crystal	space group	case	functional	calculated widest gap near the Fermi level [eV]	calculated gap between filled and empty levels [eV]
Al1 O6 Pb2 V1	#38	-	LDA	0.910	0.910
S1 Se1 Te1 Zn3	#156	Sb_Se (site 1 of 2), substituted fraction x = 1/6	HSEsol	1.281	0.000